Calculated properties

| formula | symmetry | functional | bulk modulus K [GPa] |
|---|---|---|---|
| Cu2SnBr6 | R-3 | rVV10 | 21 |